DFT results

With GGA-PBEsol, we obtain for BaRh3Al2 in P6/mmm a lowest optical phonon at the zone centre (negative if imaginary) of 40.97 cm⁻¹. With SOGGA, we obtain for MgBe2ZnS4 in P-42m (-1% (001) biaxial strain) a lowest optical phonon at the zone centre (negative if imaginary) of 106.4 cm⁻¹. Calculations on hexagonal GaTe in P63/mmc with HSE06+D3(BJ) yield a lowest optical phonon at the zone centre (negative if imaginary) of 25.28 cm⁻¹. With rVV10, we obtain for Sb2S2Se in R-3m (-2.25% biaxial strain in the (0001) plane) a lowest optical phonon at the zone centre (negative if imaginary) of 53.26 cm⁻¹.